Computed values

Sc₄RuTe (P2₁/m, monoclinic) / r²SCAN / bulk resistivity times mean free path along the axis where the product is largest: 45.4 ×10⁻¹⁶ Ω m²
C₁₇H₁₈N₂O₂ (P-1, triclinic) / r2SCAN+rVV10 / N 2p orbital occupancy per atom: 3.1 / DOS-weighted average of E − E_VBM over occupied N 2p states: -5.30 eV
BaNi3Si2 (C2/m) / r²SCAN / ε_2^inter(3 eV): 7.3 / ε_2^inter(5 eV): 6.2
MgCd₂Se₂S (Cmc2₁, orthorhombic) / r2SCAN+rVV10 / conduction-band density-of-states effective mass: 0.18 mₑ / 300 K effective density of conduction-band states N_C: 1.8e+18 cm^-3 / energy difference between the first and second conduction bands: 1.22 eV / m_h*: 1.4 mₑ / DOS effective mass m*_DOS (holes): 1.7 mₑ / valence band effective density of states N_v at 300 K: 5.4e+19 cm^-3
ScRuRh₂B (P4/mmm, tetragonal) / r²SCAN / unscreened plasma frequency: 4.16 eV / square root of the mean-square Fermi velocity: 4.55 ×10⁵ m/s / bulk resistivity × electron mean free path: 13.4 ×10⁻¹⁶ Ω m² / smallest intraband plasma frequency: 3.79 eV / ħω_p (max): 4.83 eV / ρλ along the most favorable axis: 10.3 ×10⁻¹⁶ Ω m²
Ca₂YZn₄Ge₄ (Immm, orthorhombic) / r²SCAN / Fermi-level density of states: 0.30 per eV per atom
Ba₂FeScO₅ (Cmc2₁, orthorhombic) / r2SCAN+U / conduction-band density-of-states effective mass: 10 mₑ / 300 K effective density of conduction-band states N_C: 8.1e+20 cm^-3 / energy offset of the next same-spin conduction band: 0.00 eV / m_h*: 19 mₑ / DOS effective mass m*_DOS (holes): 18 mₑ / valence band effective density of states N_v at 300 K: 1.9e+21 cm^-3
K₂Sr₂USe₆ (C2/m, monoclinic) / r2SCAN+rVV10 / ΔE_hull: 83 meV per atom / atomization energy per atom: 4.22 eV per atom / volumetric mass density: 4.40 g/cm³ / heat of formation with spin-orbit effects included: -1.700 eV per atom
Ba₆MgAg₂ (Immm, orthorhombic) / r²SCAN / number of electrons outside the atoms per formula unit: 0.25
Sc₂MgAu (P4/mmm, tetragonal) / r²SCAN / volume-normalised absorption cross-section of a small spherical particle in water over 400–700 nm: 25 μm²/μm³ / volume-normalised absorption cross-section of a small spherical particle in water over 700–1350 nm: 7.3 μm²/μm³
RbHg₂F₅ (Cmcm, orthorhombic) / r2SCAN shifted to the HSE06 gap / refractive index at 589 nm for light polarized along a: 1.60 / refractive index along the b axis at 589 nm: 1.63 / index of refraction for c-polarized light (589 nm): 1.65
Sc₂Pd₂Bi (P4/mbm, tetragonal) / r²SCAN / avg. Bader charge (Sc): 1.59 e / avg. Bader charge (Pd): -1.33 e / avg. Bader charge (Bi): -0.51 e
Ca₂PtZn₂ (C2/m, monoclinic) / r²SCAN / ε_2^inter(0.5 eV): 85 / ε_2^inter(0.75 eV): 49 / ε_2^inter(1 eV): 31 / ε_2^inter(1.25 eV): 20 / ε_2^inter(1.5 eV): 16 / ε_2^inter(2 eV): 12
Y₃Pd₇Au₂ (R-3m, rhombohedral) / r²SCAN / E_form: -0.7 eV per atom
CaRhIrO₆ (P-31c, trigonal) / HSE06 / computed electronic band gap: 0.8 eV
Ti₆AlSn (P-6m2, hexagonal) / r²SCAN / Ti 3d contribution to N(E_F) in states per eV per Ti atom: 0.75 / Al 3p contribution to N(E_F) in states per eV per Al atom: 0.30 / Sn 5s contribution to N(E_F) in states per eV per Sn atom: 0.006 / Sn 5p contribution to N(E_F) in states per eV per Sn atom: 0.21